Simulation summary

4H-SiC (P63mc), Mg on Si's site next to Si on C's site, on the quasi-cubic site of C and the quasi-cubic site of Si, net spin 2 μB at charge +2 and 1 μB at charge +1, in a metastable form at charge +1 by HISS (remark: one charge is never the lowest (negative U); it has rearranged away from the named sites; from an extrapolated curve; such barriers missed their lab check, and real ones can be far lower) → classical electron capture barrier at charge +2 from the configuration coordinate diagram 0.60 eV